Computed values

## cubic InP (110)/SnSe (010) [Cmcm] heterostructure, coincidence cell 2
r2SCAN+rVV10 with HSE06 band edges results
band offset VBM(InP) − VBM(SnSe): -0.689 eV
band offset CBM(InP) − CBM(SnSe): 0.204 eV

## CdI2-type PdTe2 (0001)/hexagonal MoTe2 (0001) interface, coincidence cell 2
r2SCAN+rVV10 results
remark: this method failed a lab check: work of separation
interface separation energy: 0.314 J/m²

## palmierite-type Ba3V2O8 (01-12)/orthorhombic perovskite LaCrO3 (100) interface
r2SCAN+rVV10 results
interface separation energy: 1.24 J/m²
shortest interatomic distance across the interface: 1.77 Å
interface dipole Δ: -1.71 eV

## double-layer Zr5P2Se4
r2SCAN+rVV10 results
remark: this method failed a lab check: work of separation
separation work: 0.384 J/m²

## Mg3Be on amorphous HfSiO4
DFT-r2SCAN results
remark: a learned potential made the glass; this method failed a lab check: effective work function on HfO₂
WF_eff: 3.72 eV

## Ga2O7Ti2 (C2/m)
DFT-r2SCAN results
magnetic moment: 0.00 Bohr magnetons per atom

## cubic K2SiF6 (111)/rhombohedral In6WO12 (0001) heterostructure
r2SCAN+rVV10 with HSE06 band edges results
band offset VBM(K2SiF6) − VBM(In6WO12): -2.14 eV
band offset CBM(K2SiF6) − CBM(In6WO12): 4.34 eV

## tetragonal Ti2N (110)/hexagonal AlN (11-20) interface
r2SCAN+rVV10 results
shortest interatomic distance across the interface: 1.90 Å
interface dipole Δ: 0.0972 eV

## B1 LiF (100)/cubic CuI (100) interface
r2SCAN+rVV10 results
interface separation energy: 0.187 J/m²
shortest interatomic distance across the interface: 3.27 Å
interface dipole Δ: -0.168 eV

## Fm-3m Pt(111) on Fd-3m Si(111)
r2SCAN+rVV10 results
remark: this method failed a lab check: work of separation
interface separation energy: 3.99 J/m²

## cubic Fe (110)/orthorhombic SrSnO3 (001) interface, coincidence cell 2
r2SCAN+rVV10 results
remark: this method failed a lab check: work of separation
interface separation energy: 2.68 J/m²

## C12Ge6Ta9Ti4V5 (P3m1)
DFT-r2SCAN results
atomic volume: 12.3 Å^3/atom

## Pm-3m FeCo(110) on F-43m ZnSe(110)
r2SCAN+rVV10 results
remark: this method failed a lab check: work of separation
interface separation energy: 1.77 J/m²

## F-43m BeSe(110) on I23 Bi12GeO20(110)
r2SCAN+rVV10 results
interface separation energy: 0.890 J/m²
shortest interatomic distance across the interface: 1.57 Å
interface dipole Δ: 1.80 eV

## monoclinic ZrTe3 (001)/B3 AlSb (100) interface
r2SCAN+rVV10 with HSE06 band edges results
remark: this method failed a lab check: a barrier's change between two metals on one substrate
Schottky barrier to the conduction band: 1.35 eV
Schottky barrier to the valence band: 0.203 eV

## B1 KF (100)/monoclinic Zn3Mo2O9 (001) heterostructure
r2SCAN+rVV10 with HSE06 band edges results
band offset VBM(KF) − VBM(Zn3Mo2O9): -2.08 eV
band offset CBM(KF) − CBM(Zn3Mo2O9): 1.92 eV

## rhombohedral RbLuS2 (10-14)/tetragonal BaTiO3 (110) interface, coincidence cell 3
r2SCAN+rVV10 results
interface separation energy: 1.03 J/m²
shortest interatomic distance across the interface: 2.13 Å
interface dipole Δ: 0.362 eV

## (112)-oriented Be3Ru4Si surface (P4/mmm)
DFT-r2SCAN results
surface formation energy: 2.47 J/m²

## F-43m GaSb(110) on Fd-3m Bi2Sn2O7(110)
r2SCAN+rVV10 results
interface separation energy: 0.374 J/m²
shortest interatomic distance across the interface: 1.85 Å
interface dipole Δ: -0.0521 eV

## tetragonal SnF4 (001)/orthorhombic CaSnO3 (010) interface
r2SCAN+rVV10 results
interface separation energy: 0.539 J/m²
shortest interatomic distance across the interface: 2.36 Å
interface dipole Δ: 2.08 eV

## Al4IrNi8PtTi2 (P4/mmm)
DFT-r2SCAN results
elastic shear modulus: 94 GPa
Young's modulus: 243 GPa

## tetragonal SrWO4 (001)/cubic CaO (100) heterostructure
r2SCAN+rVV10 with HSE06 band edges results
band offset VBM(SrWO4) − VBM(CaO): -2.15 eV
band offset CBM(SrWO4) − CBM(CaO): -1.51 eV

## full-Heusler Co2FeAl (110)/γ-Mg2GeO4 (110) interface
r2SCAN+rVV10 with HSE06 band edges results
remark: this method failed a lab check: a barrier's change between two metals on one substrate
Schottky barrier to the conduction band: 1.85 eV
Schottky barrier to the valence band: 3.40 eV

## Cd6OS5 (P-4m2)
r2SCAN+rVV10 results
calculated VBM–CBM gap: 1.22 eV